First-principles data

Within PET-OMat-S (machine-learned potential), tetragonal NaAg₄I₅ [I4/mmm] is found to have an energy of formation of -0.49 eV/atom. tetragonal Sr₂F₂ClBr [P4mm] was studied in M11, where its calculated smallest direct gap equals 11.75 eV. monoclinic CsRb₂Ir₃Se₆ [Cm] was studied in r2SCAN meta-GGA (remark: doubtful), where its mean electron mass equals 0.38 m_e. t-zirconium dioxide (ε_biax = -1% in the (100) plane) was studied in evGW0@PBEsol, where its calculated band gap equals 5.88 eV. In experiments on unstrained ZrO2 (tetragonal, P42/nmc), the band gap is 5.8 eV. Within r2SCAN+rVV10, Ca2MnO3 [Immm] is found to have a volume of 12.6 Å³/atom. Zn4TaPN6 [Cm] was studied in MACE-MPA-0 (machine-learned potential), where its bulk modulus equals 144 GPa. Within optB88-vdW, triclinic ZnAlCl₄ [P1̄] (remark: doubtful) is found to have a hole mass (harmonic mean over directions) of 4.313 m_e. Within r2SCAN meta-GGA, TiGe2 [I4/mmm] (on the lattice of MoGe2) (remark: without LO-TO splitting) is found to have a top optical phonon of 245 cm-1. In2AlN3 [P-3m1] was studied in r2SCAN meta-GGA, where its volume equals 11.2 Å³/atom. CuGaC4P4 [P-43m] was studied in r2SCAN+D3(BJ)-ATM, where its hole mass (harmonic mean over directions) equals 1.249 m_e and its highest zone-centre vibration of the computed cell equals 1457 cm⁻¹. orthorhombic Sn₃SiGe₄ [Amm2] (ε_biax = -0.5% in the (100) plane) was studied in MACE-MPA-0 (machine-learned potential), where its volume equals 27.1 Å³/atom. Within MS-PBEl, monoclinic Ta₂WCN₂ [Pm] (same cell size and shape as Ta₂NbCN₂) is found to have a density of states within about 0.2 eV of the Fermi level of 0.150 states/eV per atom. Within GGA-PBEsol, Ag4Al [Cmmm] is found to have an energy of formation of 0.05 eV/atom. rhombohedral CsRb₂BiF₆ [R3] was studied in HSE06+BSE, where its binding energy of the lowest direct exciton equals 1.975 eV, its energy of the lowest bright exciton equals 4.297 eV and its refractive index at 589 nm with excitons equals 1.621. cubic cesium potassium antimonide was studied in DD-RSH-CAM, where its calculated smallest direct gap equals 1.663 eV. Measurements on it find a band gap of 1.0 eV. rhombohedral TlBiS₂ (thallium bismuth sulfide) [R3̄m] (1 GPa) was studied in r2SCANh, where its calculated band gap equals 1.00 eV. In the lab, TlBiS2 (R-3m) at ambient pressure shows a band gap of 0.4 eV.